Task: estimate the PBEsol result for CrMn2Cu (Fm-3m) (remark: doubtful; without LO-TO splitting).
Answer: highest zone-center phonon 264 cm-1

Task: estimate the rev-vdW-DF2 result for TiSe5 (Cmcm) (remark: without LO-TO splitting).
Answer: highest zone-center phonon 335 cm-1

Task: estimate the PBEsol result for GaBP2 (P3m1) (remark: without LO-TO splitting).
Answer: highest zone-center phonon 726 cm-1

Q: What does PET-MAD-S 1.6+D3(BJ) (machine-learned potential) give for C14H16N2O6 (P-1) (P = 8 GPa) (remark: without LO-TO splitting)?
A: The highest zone-center phonon is 3668 cm-1.

Q: What does MACE-MPA-0 (machine-learned potential) give for InSnPS6 (R3) (remark: without LO-TO splitting)?
A: The highest zone-center phonon is 367 cm-1.

Q: What does HSE06 give for Mo6SnPb (P4/mmm) (remark: without LO-TO splitting)?
A: The highest zone-center phonon is 255 cm-1.

Q: What does EAM (force field) give for Pt3Cu5 (I-4m2) (remark: without LO-TO splitting)?
A: The highest zone-center phonon is 253 cm-1.

Task: estimate the vdW-DF-C09 result for PbInAlF6 (P312) (remark: without LO-TO splitting).
Answer: highest zone-center phonon 539 cm-1

Q: What does PET-OMat-S (machine-learned potential) give for BaCo2O3 (Cmmm) (remark: without LO-TO splitting)?
A: The highest zone-center phonon is 654 cm-1.

Q: What does PBEsol give for ZrVCu2Ga4 (P4mm) (remark: without LO-TO splitting)?
A: The highest zone-center phonon is 267 cm-1.

Task: estimate the r2SCAN+D3(BJ) result for C2Cl4N3P (Cmcm) (P = 6 GPa) (remark: without LO-TO splitting).
Answer: highest zone-center phonon 1576 cm-1

Task: estimate the PET-OMat-S (machine-learned potential) result for Hg3Zn4Te7 (R3m) (R3m ordering, 43% unlike pairs) (remark: without LO-TO splitting).
Answer: highest zone-center phonon 177 cm-1

Task: estimate the HSE06+D3(BJ) result for C34H20F4O2 (P-1) (remark: without LO-TO splitting).
Answer: highest zone-center phonon 3265 cm-1

Q: What does PET-OMAD-S (machine-learned potential) give for V3In (Cmcm) (remark: doubtful: it relaxed to a cell whose proportions differ from the given one's by over 8%; without LO-TO splitting)?
A: The highest zone-center phonon is 293 cm-1.

Task: estimate the MACE-MPA-0 (machine-learned potential) result for PbMgSe2 (Pmc21) (remark: without LO-TO splitting).
Answer: highest zone-center phonon 263 cm-1

Task: estimate the PET-OMat-S (machine-learned potential) result for Ba3MoN3 (Cmcm) (remark: without LO-TO splitting).
Answer: highest zone-center phonon 709 cm-1